DFT results

Formula  Case  Functional  Remark  Result
amorphous HfO2 with 6.7 OH per nm²  reaction O-[C5H13O2Si]* + Hf(NEtMe)4 → O-Hf(NEtMe)3* + [C5H13O2Si]NEtMe* (Hf(NEtMe)4 = tetrakis(ethylmethylamido)hafnium) at a full inhibitor layer of trimethoxy(propyl)silane (bound by Si(nPr)(OMe)3 + H* → SiC5H13O2* + CH4O; 2.5 per nm²), less one molecule per cell,, 1.19 nm² cell, gas at 10 Pa  transition-state theory on HSE06-D3(BJ)//r2SCAN+rVV10  not checked against measurements; an unconfirmed saddle; crowded by its periodic images; one patch of a glass that a learned potential made; with estimated vibrations  log10 of the rate constant of the reaction from the adsorbed state in s⁻¹ (250 °C) -8.1
3-layer stack of WSi2N4 in AbBcBbA BcCaCcB CbBaBbC stacking  stacking written from the bottom layer up, anion sites capitalized  r2SCAN+rVV10  not checked against measurements  share of the conduction band minimum on layer 2 from the bottom 92 %; share of the conduction band minimum on layer 3 from the bottom 8 %
amorphous Al2O3 with 7.2 OH per nm²  Si atom (bonded to 2 F, and to O of the surface) of intact adsorbed SiF2, coverage 0.90 per nm²  PBEsol ΔSCF on r2SCAN+rVV10 geometries  not checked against measurements; one small patch, and a learned potential made the glass; the surface is metastable, as it has a lower form; a bond of the surface opens  core-level Si 2p3/2 binding-energy shift (relative to Si bonded to 2 F in gaseous SiF2) -3.11 eV
amorphous In-Zn-O with In:Zn = 5:1  O atom (neighbours Zn at 1.88 Å (which has 4 O), Zn at 1.90 Å (4 O), In at 2.04 Å (3 O); 3.71 Å from the defect) at an O vacancy (charge +1; the missing O was bonded to 1 In and 2 Zn; nearest metals In at 1.7 Å, Zn at 2.1 Å, Zn at 2.7 Å, In at 3.6 Å and In at 3.6 Å)  HSE06 on r2SCAN geometries  a learned potential made the glass; this form is never the stable one in HSE06  net s spin on the atom (in its PAW sphere) 0.003 electrons; net p spin on the atom (in its PAW sphere) 0.051 electrons
single adatom of Ta at a step of type A (square microfacet) on Co(0001)  -  RPBE  -  distance to the nearest Co atom (at the step's foot) 2.36 Å; Bader charge (at the step's foot) 0.78 e; magnitude of its Hirshfeld spin moment (at the step's foot) 0.85 μB
the reaction CH2C(C)CH2* → CH2CCH2* + C* on Al-terminated θ-CuAl2(001)  -  r2SCAN+rVV10//rev-vdW-DF2  the same calculation in rev-vdW-DF2 missed its lab check; the surface itself rearranges; the saddle has no imaginary mode on a rigid slab; a much lower path may exist  activation barrier from the adsorbed reactant 1.89 eV
elementary step CNH₂* + * → CNH* + H* on NiSi₂(111) with Si termination  -  r2SCAN+rVV10//rev-vdW-DF2  not checked against measurements  reaction energy (each species adsorbed separately) -0.29 eV
elementary step CH₃CHCH* + * → CH₂CHCH* + H* on RuAl(100) with Al termination  -  rev-vdW-DF2  this method missed its lab check  activation barrier from the adsorbed reactant 1.35 eV
Mo (110), bare  tricarbonyl(cycloheptatriene)molybdenum adsorbed on a full inhibitor layer of pyridine (bound by pyridine → C5H4N* + ½ H2; 4.6 per nm²), 1.54 nm² supercell  rev-vdW-DF2//r2SCAN+rVV10  not checked against measurements  molecular adsorption energy (negative if bound) -0.54 eV
Si DB (back bonds: 2 Ge, 1 Si) near the HfO₂/SiO₂/Si₀.₇₅Ge₀.₂₅(001) interface (Si₀.₇₅Ge₀.₂₅ pseudomorphic to Si)  0.6 Å into the Si0.75Ge0.25 from interface 4, the lower (001) face of Si0.75Ge0.25 against SiO2, total charge -1, reaction: Si-H + H in a bond of the channel → bare Si + H2  HISS  one path at one site in one model; the bonds that change differ from those named; the same calculation in HSE06 missed its lab check  forward barrier 1.29 eV; reverse barrier 0.47 eV; reaction energy (final less initial state) 0.81 eV
CH₃CHC adsorbed on the Pt (111) facet  -  RPBE//rev-vdW-DF2  the same calculation in rev-vdW-DF2 missed its lab check  formation energy (against CH4(g) and H2(g)) 3.06 eV
RuCp2 adsorbed on Si0.5Ge0.5(100)-(2×1), with one H on each dimer atom  not dissociated, surface concentration 0.82E14 cm-2  r2SCAN+rVV10  one random arrangement of the alloy  deformation energy of the surface 0.00 eV; deformation energy of the adsorbate 0.00 eV; interaction energy of the deformed adsorbate and surface -0.54 eV; nonlocal dispersion term of the adsorption energy -0.43 eV
Be,O-codoped wurtzite AlN with 2.08% of the cation sites occupied by Be and 2.08% of the anion sites by O  unstressed single-domain crystal, disorder represented by a single Al₄₇BeN₄₇O quasirandom cell  r2SCAN+rVV10  this method missed its lab check  piezoelectric constant d33 5.1 pm/V; piezoelectric constant d31 -2.1 pm/V; piezoelectric constant d15 -2.5 pm/V; piezoelectric constant d33,f of a clamped film (along c) 3.98 pm/V
a shorted capacitor of wurtzite AlN (0001) between NiAl(110) electrodes  8 cation planes thick, CsCl-type NiAl strained to fit the film, abrupt single-domain model  r2SCAN+rVV10  not checked against measurements  lower principal strain of the electrode to fit the film (positive if tensile) -6.0 %; higher principal strain of the electrode to fit the film (positive if tensile) -4.1 %
monoclinic HfO₂(010) sandwiched between TiN(001) electrodes  Hf atom (bonded to 6 O at 1.92 to 2.23 Å; 5.4 Å into the monoclinic HfO2(010) from the electrode's outer plane) in a stack  DFT-r2SCAN  one small model of the interface; the stack has a lower, rebuilt form  Bader charge of Hf (ground state) 2.69 e
gaseous Ag(dmp)  dmp: 3-dimethylaminopropyl  ωB97M-V//PBE0-D3(BJ)  -  ground-state spin multiplicity 1